DFT results

* Al5GaS6 (Cm): TPSSh (remark: doubtful: it includes the strain energy of another functional's geometry) mixing enthalpy with respect to C2/m GaS and C2/m AlS -1.158 meV/atom
* Y$_{4}$NbN$_{5}$(110) surface (I4, No. 79), 5.3 Å film: r2SCAN+SOC density of electronic states g(E) within roughly 0.2 eV on either side of the Fermi level 0.364 states/eV per atom
* mercuric sulfide(100) surface (Pmn2$_{1}$, No. 31), 3.8 Å film: HSE06 EA 4.00 eV
* Ir$_{2}$Si (Pnma, No. 62), Ru$_\text{Ir}$ center (site 1 of 2), 1 in 16: optB88-vdW density of electronic states g(E) within roughly 0.4 eV on either side of the Fermi level 0.479 states/eV per atom
* ZrSeTe (Cm, No. 8), 2D sheet, 1 layer: r2SCAN+D3(BJ) VBM depth below vacuum 5.01 eV
* Cu$_{2}$InAlS$_{2}$Se$_{2}$ (P1, No. 1), Ti$_\text{In}$ center, 1 in 4: N12 (remark: doubtful: it includes the strain energy of another functional's geometry) energy of substitution -0.68 eV
* SrAg$_{2}$SeTe(11-20) surface (P3m1, No. 156), 4.5 Å film: MS0 (remark: doubtful: it includes the strain energy of another functional's geometry) surface formation energy 0.32 J m-2
* Al6Cu2CoIr (P3m1, no. 156), Mn_Ir, substitution level 1/4: PBEsol density of electronic states g(E) within roughly 0.4 eV on either side of the Fermi level 0.375 states/eV per atom
* BaMg$_{6}$Ga$_{4}$ (P-6m2, No. 187), neutral Mg$_\text{Ga}$ center (9-fold site), 33-atom cell: PBEsol density of electronic states g(E) within roughly 0.4 eV on either side of the Fermi level 0.351 states/eV per atom
* Hf2TiZrO8 (I-4), neutral Ti vacancy, 48-atom cell: PBEsol net spin magnetisation per cell 4 Bohr magnetons, highest spin magnetic moment among all atomic sites 0.582 Bohr magnetons
* Ru$_{3}$Pt$_{5}$(110) surface (P4/mmm, No. 123), 3.8 Å film: HSE06 (remark: doubtful: it includes the strain energy of another functional's geometry) surface formation energy 2.32 J m-2
* Sr$_{2}$Sn$_{2}$Bi(110) surface (Cmmm, No. 65), 4.4 Å film: r2SCAN workfunction 3.37 eV
* Ru$_{4}$Cu$_{3}$O$_{12}$ (Im-3, No. 204), P$_\text{O}$ center, 1 in 24: r2SCAN atomic volume change ΔΩ/Ω$_{0}$ 2.654 %
* PdNi5 (P-6m2), (11-20) surface, 3.8 Å film: HSE06 (remark: doubtful: it includes the strain energy of another functional's geometry) surface formation energy 1.47 J m-2
* Zr$_{2}$GaN (R-3m, No. 166): r2SCAN V/N 16.1 A^3/atom
* Cd$_{2}$GeAs$_{4}$ (Pnma, No. 62), Mn$_\text{Cd}$ center, 1 in 8: mBEEF theoretical largest energy gap near the Fermi level 0.264 eV, theoretical E$_{gap}$ (HOMO-LUMO) 0.264 eV
* TaBSe (R-3m, No. 166), 2D sheet, 1 layer: PET-OMAD-S (machine-learned potential) (remark: doubtful: it includes the strain energy of another functional's geometry) E$_{form}$ -0.83 eV per atom
* CuSn$_{4}$(100) surface (P4/nbm, No. 125), 9.4 Å film: HSE06 density of electronic states g(E) within roughly 0.2 eV on either side of the Fermi level 0.400 states/eV per atom
* Rh$_{3}$Pt$_{4}$Pd (C2/m, No. 12), Ru$_\text{Rh}$ center (next to 8 Pt and 4 Rh), 1 in 12: HSE06 energy of substitution -0.02 eV
* BaLaZn$_{2}$Si$_{2}$(11-20) surface (P-3m1, No. 164), 8.5 Å film: MS-PBEl density of electronic states g(E) within roughly 0.2 eV on either side of the Fermi level 0.465 states/eV per atom
* LaRu$_{2}$Sb$_{2}$ (P4/nmm, No. 129): r2SCAN lattice parameter along the a axis 4.570 Å, unit-cell parameter c 10.36 Å
* RhCoRu$_{2}$Ni$_{2}$ (Cm, No. 8): r2SCAN+rVV10 net magnetic moment μ 0.78 μ_B/atom
* Ti$_{2}$VMo$_{2}$(0001) surface (R-3m, No. 166), 13.5 Å film: r2SCAN ⟨d$_{NN}$⟩ 2.594 Å, distance between the top and bottom atomic planes of the slab 12.30 Å, shortest interatomic distance 2.507 Å
* Sc8Ge3BiTe4 (R-3m), Si substituting for Ge, 1 in 6: PBEsol density of electronic states g(E) within roughly 0.4 eV on either side of the Fermi level 0.280 states/eV per atom
* Ti$_{5}$O$_{2}$(001) surface (C2/c, No. 15), 10.7 Å film: PBEsol density of electronic states g(E) within roughly 0.2 eV on either side of the Fermi level 0.818 states/eV per atom
* magnesium silicide (Fm-3m, No. 225), Mo$_\text{Mg}$ center, 1 in 16: WC (remark: doubtful) net spin magnetisation per cell 1.926 Bohr magnetons, highest spin magnetic moment among all atomic sites 0.779 Bohr magnetons
* CsRbO (R3m): PBEsol C$_{33}$ 3.26 GPa, C$_{44}$ 1.14 GPa, ν$_{H}$ 0.249
* Cs$_{2}$LiIrBr$_{6}$ (P-3m1, No. 164): LDA electron effective mass m* 1.18 m_e
* Ca3SeC3 (P-6m2): r2SCAN 50th-percentile optical transition energy 5.649 eV
* TiMoC, (11-20) film, about 8 Å thick, with Al for the outermost Ti: HSE06 workfunction 4.06 eV
* Mg2Cd2Se3Te (R3m), (11-20) surface, 6.5 Å film: r2SCAN surface formation energy 0.42 J m-2
* Sr$_{2}$Cu$_{4}$SnGe$_{3}$ (P-4m2, No. 115), neutral V$_\text{Sn}$ center, 40-atom cell: r2SCAN density of electronic states g(E) within roughly 0.4 eV on either side of the Fermi level 0.409 states/eV per atom